Simulation summary

ωB97M-V//ωB97X-D3(BJ) gives gaseous BH2(CO) (name: carbonyldihydridoboron) an energy change of the cation on relaxation from the neutral geometry of -0.34 eV and an E(anion//anion) − E(anion//neutral) of -0.11 eV.
RPBE//rev-vdW-DF2 gives cyclo[C(CH2CH3)(SiCl2)CHCHCHCH]* → cyclo[C(CH2CH3)(SiCl)CHCHCHCH]* + Cl* on Ru/Si-terminated CsCl-type RuSi(110) an activation energy from the adsorbed reactant of 0.64 eV.
DFT-HSE06 gives near-interface Sn_In in an a-HfO2/a-In3GaZn2O8 stack (in the amorphous In3GaZn2O8, 1.5 Å away from interface 1) (remark: one site in one model; shallow levels aren't counted) a thermodynamically stable charge state for all Fermi levels in the gap of amorphous In3GaZn2O8 of 1 e.
r2SCAN-D4//PBE0-D3(BJ) gives the gas-phase reaction AlCl2(Me-amd) → AlCl(Me-amd) + Cl (Me-amd: N,N'-dimethylacetamidinato) (remark: not checked against measurements; a structure keeps a stray imaginary mode) a reaction enthalpy for bond cleavage at 298 K of 509.9 kJ/mol.
transition-state theory on RPBE//r2SCAN+rVV10 predicts that the etch step (*O)3Si(OH) + HF(g) → (*O)3SiF + H2O(g) (HF replacing OH, with a neighbouring group of the surface as the proton's relay) on α-quartz SiO2(10-10) with 7.6 vicinal silanols per nm² (supercell cross-section 1.31 nm²) (remark: r2SCAN+rVV10 missed its lab check on barriers; a higher saddle may lie on the way) has a log10 of the reaction rate per free site in s⁻¹ from the gas phase at 1 Torr and 25 °C of -30.5, a log10 of the reaction rate per free site in s⁻¹ from the gas phase at 1 Torr and 250 °C of -16.5, a log10 of the reaction rate per free site in s⁻¹ from the gas phase at 1 Torr and 600 °C of -9.0, a log10 k (k in s⁻¹, reaction from the adsorbed state, 25 °C) of -25.1, a log10 k (k in s⁻¹, reaction from the adsorbed state, 250 °C) of -9.0 and a log10 k (k in s⁻¹, reaction from the adsorbed state, 600 °C) of -0.5.
RPBE on rescaled rev-vdW-DF2 geometries gives oxygen ingress at the θ-CuAl2(001) surface with Al termination (oxygen at 1.4 atoms per nm², moving from its lowest energy minimum at depths up to 2.15 Å to its lowest at depths of 2.15 to 5 Å) (remark: not checked against measurements) an effective barrier for the overall process, ZPE not included of 1.09 eV.
ωB97M-V/SMD//B3LYP-D4 predicts that Si–Si scission by HF(aq) at Si(OH)2-Si in a Si(100) cluster model (edge site, H-terminated Si10 cage) (associative attack at 1 molar etchant, with 3 more water molecules included explicitly) (remark: this method missed its lab check; the change with temperature is unreliable; the vibrations don't confirm a saddle) has an effective activation Gibbs energy at 80 °C (maximum rise above the lowest preceding minimum, reactants included) of 68.6 kJ/mol and a decadic logarithm of the Eyring–Polanyi rate per bond in s⁻¹ at 80 °C with etchant at 1 mol dm⁻³ of 2.7.
LAK on r2SCAN geometries gives a Ga atom (bonded to 4 O at 1.76 to 2.08 Å) in low-density a-InGaZnO4 (ρ = 5.24 g/cm³) (melt-quench model no. 3, without defects) (remark: such values missed their lab check; a learned potential made the glass) a ⁷¹Ga QCC (C_Q) of 37.3 MHz.
HSE06 on r2SCAN geometries predicts that an O atom (of a hydroxyl; neighbours Zn at 2.04 Å (which has 4 O), In at 2.17 Å (4 O), In at 2.35 Å (6 O); H at 1.004 Å; 1.0 Å from the defect) at an O vacancy holding two H (charge +2; as one H on metal and a hydroxyl; the missing O was bonded to 2 In and 2 Zn; nearest metals Zn at 2.0 Å, In at 2.1 Å, In at 2.6 Å, Zn at 3.0 Å and Zn at 3.0 Å) in amorphous ternary oxide containing indium and zinc in a mole ratio of 1 to 2 (remark: such values missed their lab check; a learned potential made the glass; the sign means little, as η is near 1) has a nuclear quadrupole coupling constant C_Q of ¹⁷O of 4.37 MHz and an asymmetry parameter of the nuclear quadrupole interaction of 1.
DFT-r2SCAN gives an O atom (neighbours Zn at 2.01 Å (which has 4 O), In at 2.08 Å (5 O), In at 2.09 Å (5 O); 2.56 Å from the defect) at an O vacancy holding one H (charge +1; as H on metal; the missing O was bonded to 1 In and 2 Ga; nearest metals Ga at 1.8 Å, In at 2.0 Å, Ga at 2.7 Å, Zn at 3.2 Å and In at 3.3 Å) in amorphous In-Ga-Zn oxide (In:Ga:Zn = 2:1:1) (remark: such values missed their lab check; a learned potential made the glass) a nuclear quadrupole coupling constant C_Q of ¹⁷O of 3.67 MHz and an asymmetry parameter of the nuclear quadrupole interaction of 0.64.
B2GP-PLYP-D3(BJ)//ωB97X-D3(BJ) gives gaseous IrO2F2⁺ (singlet, cation of: difluorodioxoiridium) a relative electronic energy of the triplet (singlet = 0) of 1.32 eV.
optB88-vdW//r2SCAN+rVV10 gives (cyclopentadienyl)tris(dimethylamido)hafnium adsorbed on a full inhibitor layer of pyrrole (bound by pyrrole → C4H4N* + ½ H2; 4.7 per nm²), less one molecule per cell, on bare (110) face of tungsten (simulation cell cross-section 1.48 nm²) (remark: not checked against measurements) a non-dissociative adsorption energy (negative if bound) of -1.32 eV.
rev-vdW-DF2 gives the reaction HCOOH* → HCOO* + H* on Co(0001) (remark: not checked against measurements) a reaction energy for separately adsorbed reactants and products of -0.85 eV.
r2SCAN on r2SCAN+rVV10 geometries gives a C atom (in CH3; bonded to 3 H, and to O of the surface) of reacted SiMe3(NMe2) (split into C4H12NSi (on Ir and O) and CH3 (on O)) on (2×2) phase of fcc-site O on Ir(111) at 1/4 ML coverage (adsorption density 0.98 nm⁻²) (remark: other products may be lower) a C Bader charge (ground state) of 0.40 e, a C Bader charge (core-hole state, incl. hole charge) of -0.64 e and a Bader electrons gained by the adsorbate upon core-hole creation (overestimates the charge transfer) of 0.81.
scalar-relativistic r2SCAN predicts that an isolated Mn⁰–Pd⁰ atom pair (lowest state found, E(AB) − E(A) − E(B)) (remark: not checked against measurements) has an energy relative to the separated atoms at R = 1.2 Å of 44.10 eV, an energy relative to the separated atoms at R = 1.3 Å of 27.67 eV, an energy relative to the separated atoms at R = 1.4 Å of 16.99 eV, an energy relative to the separated atoms at R = 1.5 Å of 9.724 eV, an energy relative to the separated atoms at R = 1.6 Å of 5.043 eV and an energy relative to the separated atoms at R = 1.8 Å of 0.027 eV.
ωB97X-D3(BJ) gives gaseous Hf(SiMe3)Cl3⁺ (doublet, cation of: trichloro(trimethylsilyl)hafnium) an interatomic distance d(Hf-Si) of 2.873 Å, a center–ligand internuclear distance R(Hf–Cl) of 2.290 Å, an angle Cl-Hf-Cl of 118 degrees, a smallest Cl–Hf–Si bond angle of 98 degrees and a largest chlorine–hafnium–silicon bond angle of 99 degrees.
DFT-HSE06 gives monoclinic (P21/c) Hf0.5Zr0.5O2 with Gd on 3.12% of the cation sites and Ta on 3.12% of the cation sites (stress-free, one quasi-random Hf15Zr15GdTaO64 cell) (remark: not checked against measurements; 4f levels left out) a calculated Eg (counting any defect levels) of 5.2 eV.
ωB97M-V/C-PCM//B3LYP-D4 predicts that the reaction between CH3COOH and Ge(OH)3(OSiH3) in aqueous solution giving Ge(OH)3(OC(O)(CH3)) and SiH3(OH) (pure water as a continuum only, non-dissociated solutes at 1 mol/L) (remark: checked against only a few measurements) has a Gibbs free energy change for the reaction at 25 °C of 11.6 kJ/mol.
r2SCAN ΔSCF on r2SCAN+rVV10 geometries gives a Cl atom (in Cl3Hf; bonded to Hf, and to Hf of the surface; Cl-Hf 2.58 Å, Cl-surface Hf 2.73 Å) of the adsorbed product of the step O-H* + HfCl4 → O-HfCl3* + HCl on OH-terminated m-HfO2(-111) (terminal OH: 2.3 nm⁻², bridging OH: 2.3 nm⁻²) (adsorption density 0.76 nm⁻²) (remark: its lab check passed, but had no case like this; the product may have lower forms) a Cl 2p3/2 BE (vs. E_vac of the adsorbate-free surface, one-point calibration to experiment) of 203.58 eV.
DFT-r2SCAN predicts that Ir on Mo's site at the top of the slip by 1/2[11-1] on (112) in Mo [Im-3m] has a Bader charge on Ir at the site closest to the fault plane of -1.32 e, a distance between iridium and its closest atom, for Ir on the site nearest the fault plane of 2.63 Å, a net atomic charge of Ir from Bader analysis, far from the fault of -1.39 e, a nearest-neighbor distance of Ir far from the fault of 2.761 Å and a defect relaxation volume away from the fault, in the bulk-like region of -1.3 Å^3.
r2SCAN+rVV10 gives Mg/Zr co-substituted wurtzite AlN with cation-site fractions of 16.7% Mg and 16.7% Zr ((0001) thin film under +2% biaxial strain, one quasirandom Al32Mg8Zr8N48 supercell) a mean Al charge state from Bader partitioning, positive for electron loss of 2.49 e, a mean Mg charge state from Bader partitioning, positive for electron loss of 1.70 e, a mean Zr charge state from Bader partitioning, positive for electron loss of 2.30 e and a mean N charge state from Bader partitioning, positive for electron loss of -2.33 e.
ωB97M-V//ωB97X-D3(BJ) gives the ionizing electron–Ge(NH2)2 collision in the gas phase that yields the Ge(NH2) cation, a neutral NH2 fragment and 2 free electrons (remark: not checked against measurements) a minimum energy thermochemically required for the reaction at 0 K of 10.36 eV.
r2SCAN+rVV10 predicts that C [#194] (graphite-type structure, uniaxial tension along [10-10], all other stress components relaxed) has an initial modulus of elasticity of 1077 GPa.
DFT-HSE06 predicts that W on Si's site in a stack of amorphous SiO2 between W(110) electrodes with 1.8 more O per nm² (2.2 Å from the outer electrode plane, interface 1, nearest neighbours 4 O, 8.8×10¹³ per cm²) (remark: one site in one model; the defect moves or rebonds away from this site; includes another atom's leaving its site; unstable Bader basins) has a number of electrons transferred from the defect to the electrode (Bader) of -0.13 and a net atomic charge of W from Bader analysis of 1.91 e.
scalar-relativistic r2SCAN predicts that an isolated Zn⁰–Pt⁰ atom pair (lowest-energy electronic state found) has an energy gap between the two lowest electronic configurations found at 2.2 Å of 0.26 eV.
HSE06 on r2SCAN geometries predicts that an O atom (bonded to 3 Ga at 1.86 to 1.94 Å) (the lower in coupling of 2 such) in amorphous Ga2O3 (defect-free, quenched sample 4) (remark: such values missed their lab check; a learned potential made the glass) has a nuclear quadrupole coupling constant C_Q of ¹⁷O of 6.03 MHz.
r2SCAN-D4//ωB97X-D3(BJ) gives AsCl2Br → AsCl2 + Br (gas phase) (remark: not checked against measurements) a bond dissociation energy (BDE) at 0 K of 2.64 eV.
DFT-r2SCAN gives PtAl2 [#225] (fluorite, sheared on the (001) plane in the [100] direction, all other stresses relaxed to zero) a shear component of the Cauchy stress at an imposed shear strain of 1.4% of 0.72 GPa, a shear component of the Cauchy stress at an imposed shear strain of 3.5% of 1.73 GPa, a shear component of the Cauchy stress at an imposed shear strain of 7% of 2.83 GPa and a shear component of the Cauchy stress at an imposed shear strain of 8.8% of 3.29 GPa.
r2SCAN+rVV10 gives wurtzite AlN with 25% Dy on the cation sublattice (cell and ions relaxed to zero stress, single Al36Dy12N48 SQS cell) an open-circuit LA velocity along c, vL^D of 7.59 km s⁻¹.
r2SCAN+rVV10 predicts that wurtzite GaN with 16.7% Sc on the cation sublattice ((0001) thin film under -3% biaxial strain, one quasirandom Ga40Sc8N48 supercell) (remark: not checked against measurements) has an open-circuit LA velocity along c, vL^D of 8.13 km s⁻¹.
RPBE gives interstitial B at the coincidence interface of C54 TiSi2(001) with Si-terminated 3C-SiC(111) (one solute atom per 0.59 nm², matched at 3:7 surface cells, rotated by 10.7°, SiC strained by 1.6% and 1%, with a the shortest axis and c the longest) (remark: not checked against measurements; an idealized interface, with no sites tried inside the SiC) a ΔE_seg for the preferred segregation site, vs an interstitial site in bulk TiSi2 (<0 = bound) of -0.33 eV.
DFT-r2SCAN predicts that Ag on Ti's site in rutile TiO2 [P42/mnm] (net spin 1 μB at charge 0 and 0 μB at charge -1, in a metastable form at charge 0) (remark: the spin is unsure; depends on the cell's size) has a mass-weighted atomic displacement between the relaxed 0 and -1 charge states of 1.11 amu^½ Å and a largest atomic displacement between the 0 and -1 charge states of 0.10 Å.